Calculated properties

1. amorphous InGaZnO4 of low density (4.75 g/cm³), Zn atom (bonded to 4 O at 1.89 to 2.12 Å), defect-free, quenched sample 1: DFT-r2SCAN (remark: such values missed their lab check; a learned potential made the glass) nuclear quadrupole coupling constant C_Q of ⁶⁷Zn 24.1 MHz, η_Q 0.66
2. Si-I, C-vacancy complex (Vac_Si–C_Si), net spin 0 μB at charge 0 and 1 μB at charge -1: r2SCAN + one-dimensional multiphonon theory with HSE06 coupling (remark: the spin is unsure; may be a broken-symmetry spin state; from an extrapolated curve; other routes probably dominate; such values missed their lab check badly, and real capture can be far faster) direct MPE hole capture cross section at room temperature (initial charge -1) 1.3e-16 cm²
3. CpH(ads) on Ru(10-11): rev-vdW-DF2 (remark: this method missed its lab check; some starts fell apart, so it may be short-lived) adsorption energy ΔE_ads (exothermic negative) -2.74 eV, formation energy ΔE_f with respect to gaseous CH4 and H2 3.26 eV
4. HfO2 (space group Pca21, #29), Gd on the Hf site (Gd_Hf): r2SCAN with HSE06 band edges + a polaron self-interaction correction (remark: a charge may not be stable; this method missed its lab check on levels) zero-phonon energy for electron capture at a centre of charge 0 5.29 eV, Franck–Condon shift for electron capture at charge 0 1.19 eV, avg. phonon energy (e⁻ capture at q = 0) 52 meV, lower bound on the Huang–Rhys factor S for electron capture in charge state 0 22.8, classical electron capture barrier ΔE_b (initial charge 0) 3.53 eV, photoluminescence linewidth at room temperature for recombination of a conduction-band electron with the defect in charge state 0 0.67 eV
5. bare Ir(111) slab, F atom (in F5Mo; bonded to Mo; one of 3 alike) of the adsorbed product of the step MoF6 → MoF5* + F*, coverage 0.98 per nm²: r2SCAN ΔSCF on r2SCAN+rVV10 geometries (remark: not checked against measurements; the product may have lower forms) F 1s binding energy shift relative to F bonded to Mo in gas-phase MoF6 (work function of the adsorbate-free surface added) -3.95 eV, initial-state contribution to the F 1s core-level shift relative to F bonded to Mo in gas-phase MoF6, with the work function of the adsorbate-free surface added -1.29 eV, screening term in ΔE_B(F 1s) relative to Mo-bound F in MoF6(g), with the adsorbate-free work function φ added to the Fermi-referenced E_B -2.66 eV
6. alpha-quartz SiO2, Cu-B pair (Cu_i–B_Si), charge +1, spin 1/2, about C1 symmetry: DD-PBE0 on HSE06 geometries net unpaired spin on all boron atoms combined 0.00 electrons, net unpaired spin on all copper atoms combined 0.84 electrons, net unpaired spin on all oxygen atoms combined 0.16 electrons, net unpaired spin on all silicon atoms combined 0.00 electrons
7. Mo (space group Im-3m, #229), r2SCAN structure: PBEsol + Boltzmann transport with a constant mean free path (remark: not checked against measurements) transverse ordinary magnetoresistance Δρ/ρ_0 (three-axis mean, B × mean free path = 100 T·nm) 0.67 %, transverse ordinary magnetoresistance Δρ/ρ_0 (three-axis mean, B × mean free path = 1000 T·nm) 26 %, longitudinal orbital magnetoresistance Δρ/ρ at Bℓ = 100 T nm, averaged over three axes 0.060 %, longitudinal orbital magnetoresistance Δρ/ρ at Bℓ = 1000 T nm, averaged over three axes 1.5 %
8. (0001) surface of β-Si3N4 bearing 6.0 NH2 and 6.0 NH per square nanometer, gain peak (mostly the symmetric C-H stretch of CH3 bonded to C) in the infrared difference spectrum (after less before, reacting groups only, field normal to the surface, 20 cm-1 line width) of the step N-H* + Si(nPr)Cl3 → N-Si(nPr)Cl2* + HCl, 1.5 nm² cell: r2SCAN+rVV10 (remark: such values missed their lab check in r2SCAN+rVV10; the product may have lower forms) harmonic frequency 3012 cm^-1
9. GaN (space group P63mc, #186), Li interstitial at the c-screw threading dislocation, Burgers vector [0001], line along [0001], lowest core structure found, one defect per 10.4 Å of line: dielectric-dependent r2SCAN hybrid on r2SCAN geometries (remark: the same calculation in r2SCAN missed its lab check in Si) segregation energy to the dislocation for charge state +1, sign chosen so that positive means attraction 1.13 eV